[optB88-vdW//rev-vdW-DF2] Al(ads) on IrAl(110), mixed Al–Ir termination, 1.02 nm² of surface per periodic cell (remark: not checked against measurements; lies above a mixture of thinner and denser layers in rev-vdW-DF2): E_f per adsorbate at 5.9 nm⁻² (average, referenced to bulk Al) = -0.62 eV, E_f per adsorbate at 7.8 nm⁻² (average, referenced to bulk Al) = -0.54 eV
[HSE06-D3//r²SCAN+rVV10] AlMe3 adsorbed on bare rutile SnO2(110), intact molecule, surface coverage 0.78 nm^-2 (remark: not checked against measurements; the gap nearly closes, so it's sensitive to the cell and method; depends on the slab's thickness; at best metastable, as a reacted form is lower in r2SCAN+rVV10): adsorption energy referenced to half a gas-phase Al2Me6 dimer = -1.25 eV
[r2SCAN] Al3Ta (tantalum trialuminide) (I4/mmm), off-center C_Ta, D0₂₂ phase (remark: a host atom left its site as it relaxed; another form has nearly the same energy): relaxation volume in a 256-site supercell = -2.2 Å³, nearest defect atom–Al distance = 2.05 Å, off-center displacement of the C defect atom = 1.27 Å, Bader net charge of the carbon atom forming the defect = -3.30 e
[ωB97X-D3(BJ)] gaseous Pb(OH), name: hydroxolead: vibrational wavenumber in the harmonic approximation (mode 1 out of 3, lowest first) = 546 1/cm, vibrational wavenumber in the harmonic approximation (mode 2 out of 3, lowest first) = 711 1/cm, vibrational wavenumber in the harmonic approximation (mode 3 out of 3, lowest first) = 3883 1/cm
[r²SCAN on r²SCAN+rVV10 geometries] amorphous AlN, one Ne atom, at one cell's lowest site, centred 1.57 Å from the nearest atom of the undisturbed glass, closest contact Ne to Al 2.26 Å (remark: not checked against measurements; a learned potential made the glass; bonds of the glass change; counted from a lower form of the glass): E_sol (vs. free gas, < 0 if bound) = 1.37 eV
[r²SCAN+rVV10] H adsorbed on clean NiAl(110), coverage 8.7 nm⁻², simulation cell with a 0.92 nm² cross-section parallel to the surface: mean Bader charge before modification of surface Al bonded to 1 H of the added atoms = 1.51 e, q_Al from Bader analysis, averaged over surface Al with 1 bonded added H, after modification = 1.80 e, mean interatomic distance, prior to modification, along the Al–Ni back bonds that stay intact, for surface Al binding 1 added H = 2.508 Å, mean Al–Ni back-bond length after modification, intact back bonds of surface Al bonded to 1 added H = 2.467 Å
[harmonic transition-state theory on RPBE//rev-vdW-DF2] reaction Ru(CF3C(O)CC(CF3)O)(hfac)(CO)2* → Ru(hfac)(CO)2* + CF3C(O)CC(CF3)O* on Ru(0001), hfac: hexafluoroacetylacetonate (remark: close to its periodic image, so may depend on the cell's size): lg(k_fwd/s⁻¹) at 200 °C = 5.0, lg(k_fwd/s⁻¹) at 300 °C = 6.3, lg(k_fwd/s⁻¹) at 400 °C = 7.3, base-10 logarithm of the per-site reverse rate constant in s⁻¹ at 300 °C and unit coverages = -2.0
[PBEsol (partly with r²SCAN force constants) + T-matrix and Boltzmann transport] zinc-blende boron phosphide (F-43m), Mo-on-B substitution, charge state -1, free-carrier scattering neglected, defect concentration 1 × 10²⁰ cm⁻³ (remark: the same calculation in r2SCAN missed its lab check on dopants that give free carriers; from a small supercell, whose images affect the defect strongly): lattice thermal conductivity κ_L at 200 K = 201 W/m-K, lattice thermal conductivity κ_L at 400 K = 107 W/m-K, lattice thermal conductivity κ_L at 600 K = 79.0 W/m-K
[r²SCAN+rVV10] one Au atom on free-standing monolayer 1H-WSe2 with a vacancy of one W and three of its Se neighbours (cut from the upper face), where it lands from below: Au Bader charge = -0.25 e, local magnetic moment on the Au atom from Hirshfeld partitioning = 0.01 μ_B, total spin moment of the cell = 1 μ_B, nearest-neighbor Au–W distance = 2.68 Å
[B2GP-PLYP-D3(BJ)//ωB97X-D3(BJ)] dissociative attachment (e + SiF → Si + F⁻, gas phase) (remark: not checked against measurements): thermochemical threshold at 0 K = 2.68 eV
[optB88-vdW//rev-vdW-DF2] reaction CH* → C* + H* on Si-terminated NiSi2(111) (remark: the same calculation in rev-vdW-DF2 missed its lab check): activation energy from the adsorbed reactant = 1.70 eV
[PBEsol on r²SCAN geometries] GaN (gallium nitride) (F-43m), Ga-site Ti at the (111) ISF, in the q = +1 charge state (remark: not checked against measurements): dopant segregation energy at the site closest to the fault plane, taken from the side of the polar fault with the lower dopant energy, negative values meaning segregation is favored = 0.036 eV, minimum segregation energy over sites near the planar fault, for the side of the polar fault on which the defect has the lower energy, negative if bound to the fault = -0.017 eV
[r²SCAN+rVV10] a-SiO2 (4.1 OH/nm²), reaction O-H* + MoCl5 → O-MoCl4* + HCl at a full inhibitor layer of dichlorodimethylsilane (bound by SiMe2Cl2 + H* → SiC2H6Cl* + HCl; 2.8 per nm²), less one molecule per cell,, cell footprint 1.45 nm² (remark: one patch of a glass that a learned potential made; the slab has a lower form): partial charge of the reacting O atom at the transition state from Bader analysis = -1.37 e, partial charge of the reacting H atom at the transition state from Bader analysis = 0.51 e, partial charge of the reacting Mo atom at the transition state from Bader analysis = 2.19 e, partial charge of the reacting Cl atom at the transition state from Bader analysis = -0.48 e
[LAK + Boltzmann transport] CsCl-structured RuAl(110) dosed with 4.0 O atoms per nm² at random positions and annealed, configurational average (2 samples), supercell area A = 101 Å² (remark: the same calculation in r2SCAN missed its lab check on pure metals): fraction of drift momentum lost in surface scattering, 1 - p (0 if specular) = 0.754, dρ/d(1/t) per surface in the thick-film limit, averaged over transport directions = 8.25 μΩ cm nm, resistivity size-effect coefficient per surface, Δρ × t, thick-film limit, transport along [001] = 4.06 μΩ cm nm, resistivity size-effect coefficient per surface, Δρ × t, thick-film limit, transport along [1-10] = 12.45 μΩ cm nm
[HSE06 on r²SCAN geometries] amorphous InGaZnO4 (cooled at 270 K/ps), In atom (neighbours O at 2.07, 2.12, 2.14 and 2.16 Å; nearest metal Zn at 2.96 Å; 2.42 Å from the defect) at an O vacancy (charge +1; the missing O was bonded to 1 In, 1 Ga and 2 Zn; nearest metals Ga at 1.7 Å, In at 2.4 Å, Zn at 2.4 Å, Zn at 2.9 Å and Zn at 3.4 Å) (remark: a learned potential made the glass; the structure isn't a minimum in HSE06; this form is never the stable one in HSE06): s-orbital spin population in the atom's PAW sphere = 0.012 electrons, p-electron spin moment of the atom within its PAW sphere = 0.013 electrons, n_d↑ − n_d↓ in the atom's PAW sphere = 0.007 electrons
[r²SCAN+rVV10] hydrogen-covered silicon (001) 2×1 surface, reaction GeH4(g) + H* → GeH3* + H2(g) (exchange with a surface group; the molecule's Ge atom gives one of its own H atoms to the leaving group, and takes the surface's) at a surface Ge atom next to Si, cell cross-section 2.36 nm² parallel to the surface (remark: not checked against measurements): pre-reaction adsorption energy, negative when bound = -0.19 eV, overall reaction energy, from separated reactants to separated products = -0.42 eV, product-complex energy relative to the separated reactants (products adsorbed, not yet desorbed) = -0.44 eV, E_des of the gaseous product = 0.02 eV
[HSE06 (relaxed in HSE06)] fluorine substituting for oxygen in amorphous indium gallium zinc oxide (In:Ga:Zn = 2:1:2), O site, original bond lengths 1.90 Å (Ga) and 2.05, 2.05, 2.05 Å (Zn) (remark: a learned potential made the glass; not checked against measurements; one site in one model; includes a lasting rearrangement of the glass): E_c − ε(+/-) = -1.09 eV
[HSE06] ordered Sc0.125Al0.875N (Cm), B-on-Al substitution, ordered alloy, Wyckoff position 4b coordinated by 4 N atoms at 1.89 Å on average, using elemental reservoirs (remark: not checked against measurements): ΔH_f (E_F = E_VBM + E_g/2) = 2.52 eV, defect charge state q (E_F at midgap) = 0.00 e, ΔE_f(q = 0) with the Fermi energy at the VBM = 2.52 eV, ΔE_f(q = -1) with the Fermi energy at the VBM = 7.87 eV
[HSE06] Er-substituted wurtzite AlN (8.33% cation-site substitution), zero pressure, one Al44Er4N48 SQS, single-domain state (remark: not checked against measurements): elastic tensor component C11 = 361 GPa, elastic tensor component C12 = 141 GPa, elastic tensor component C13 = 117 GPa, elastic tensor component C33 = 326 GPa, elastic tensor component C44 = 111 GPa
[transition-state theory on rev-vdW-DF2//r²SCAN+rVV10] bare TiN(100), reaction MoO2Cl2 → MoO2Cl* + Cl* at a full inhibitor layer of butylphosphonic acid (bound by BuPO3H2 → PC4H10O3* + ½ H2; 5.6 per nm²), 1.78 nm² cell, gas at 10 Pa (remark: not checked against measurements; from a constrained structure, not a true saddle; its electronic state is in doubt; the final products' energy is unknown; with estimated vibrations): log10(r_net / s⁻¹) per site at 250 °C, competing reactions neglected = -61.6, log10(r_net / s⁻¹) per site at 400 °C, competing reactions neglected = -48.3, log10(r_net / s⁻¹) per site at 550 °C, competing reactions neglected = -39.9
[r2SCAN] BaF2 (barium fluoride) (Fm-3m), cleavage along the (110) plane, C1 (fluorite) structure, split between adjacent atomic planes spaced 2.19 Å, Ba and F in the top layer of each half: cleavage stress σ at an opening of 1.05 Å (unrelaxed) = 5.75 GPa, cleavage stress σ at an opening of 1.4 Å (unrelaxed) = 4.06 GPa, cleavage stress σ at an opening of 1.9 Å (unrelaxed) = 2.33 GPa, cleavage stress σ at an opening of 2.6 Å (unrelaxed) = 0.99 GPa, cleavage stress σ at an opening of 3.6 Å (unrelaxed) = 0.31 GPa
[binary-encounter-Bethe (BEB) theory on Hartree-Fock orbitals with an ωB97M-V threshold] gaseous AlH(NH3), name: amminehydridoaluminium (remark: not checked against measurements): total ionisation cross section σ_ion for 8 eV electrons = 0.739 Å², total ionisation cross section σ_ion for 10 eV electrons = 1.92 Å², total ionisation cross section σ_ion for 12 eV electrons = 2.89 Å², total ionisation cross section σ_ion for 15 eV electrons = 4.20 Å², total ionisation cross section σ_ion for 20 eV electrons = 5.73 Å², total ionisation cross section σ_ion for 30 eV electrons = 7.47 Å²
[r²SCAN+rVV10] Gd-substituted polar orthorhombic HfO2 with Gd on 12.5% of cation sites and 3.12% of the O sites vacant to compensate it, biaxially strained (-2%) (001) film, one Hf28Gd4O62 special quasi-random supercell, monodomain state, direction 1 the long axis and direction 3 the polar axis, with P measured from fluorite (remark: not checked against measurements): piezoelectric tensor element e31 = -0.06 C/m², piezoelectric tensor element e32 = -1.26 C/m², piezoelectric tensor element e15 = 0.33 C/m², piezoelectric tensor element e24 = 0.79 C/m²
[r²SCAN+rVV10] polar o-ZrO2 with 6.25% of the cations replaced by Ce, (001) film, 0% biaxial strain, Zr30Ce2O64 SQS cell, homogeneous polarization switching via Pbcm with O crossing the cation planes: V_TS per cation = 33.53 Å³, calculated electronic band gap (at the transition state) = 2.43 eV